DFT results

| Crystal | Case | Theory | Remark | C_Q (e²qQ/h) of ¹¹⁵In [MHz] |
|---|---|---|---|---|
| amorphous InGaZnO4 quenched at 3 K/ps | In atom (bonded to 6 O; 3.93 Å from the defect) at interstitial H (charge +1; as a hydroxyl; nearest metals Ga at 2.3 Å, Ga at 2.4 Å, In at 2.6 Å, Ga at 3.0 Å and Ga at 3.0 Å) | HSE06 on r2SCAN geometries | such values missed their lab check, which had only other elements; a learned potential made the glass | -267 |